Computed values

formula & symmetry & system & functional & remark & isotropic part of the ²⁹Si hyperfine tensor [MHz] & anisotropic ²⁹Si hyperfine constant b (A∥ = a + 2b) [MHz] \\
\hline
4H-SiC & P63mc & Al on Si's site next to Mg on Si's site, 4H polytype, charge -1, spin 1, on the hexagonal site of Si and the quasi-cubic site of Si, about Cs symmetry, nucleus: Si with 4 C at 1.85 to 1.89 Å, 3.84 Å from the atom with the most spin, mean of 2 alike & PBEsol on HSE06 geometries & the isotropic part lacks core polarization & 8.53 & -0.48 \\